Calculated properties

formula & space group & case & theory & remark & energy of H2's fragments side by side in r2SCAN [eV] \\
\hline
Co$_4$Fe$_3$ & I4/mmm, tetragonal & (110) surface plane & r2SCAN & on (110), next to Co and Fe & -1.18 \\
CsCl-type CdSr & - & (110) surface plane & r2SCAN & on (110), next to Cd and Sr & -0.79 \\
S$_3$TeW$_2$ & Imm2, orthorhombic & (010) surface plane & r2SCAN & on (010), next to W & -2.19 \\
GaMn$_6$N$_2$Zn & P4/mmm, tetragonal & (100) surface plane & r2SCAN & on the Mn2ZnGa side of (100), next to Mn and Zn & -0.05 \\
InMgTm & P$\bar{6}$2m, hexagonal & (11$\bar{2}$1) surface plane & r2SCAN & on the MgIn side of (11−21), next to In, Mg and Tm & -1.17 \\
AlN$_2$Zr$_3$ & P6$_3$/mmc, hexagonal & (10$\bar{1}$0) surface plane & r2SCAN & on (10−10), next to Al and Zr & -1.98 \\
Cu$_3$Zr$_4$ & I4/mmm, tetragonal & (001) surface plane & r2SCAN & on (001), next to Cu and Zr & -0.94 \\
Y2N & R-3m & (0001) surface & r2SCAN & on (0001), next to Y & -2.31 \\
BiMg$_2$Pd$_5$ & Pbam, orthorhombic & (201) surface plane & r2SCAN & on (201), next to Pd & -1.07 \\
Ba$_7$In$_3$O$_2$ & Cmmm, orthorhombic & (010) surface plane & r2SCAN & on the BaIn side of (010), next to In & -0.18 \\
AuMgTm & P$\bar{6}$2m, hexagonal & (11$\bar{2}$1) surface plane & r2SCAN & on the TmAu side of (11−21), next to Au, Mg and Tm & -1.00 \\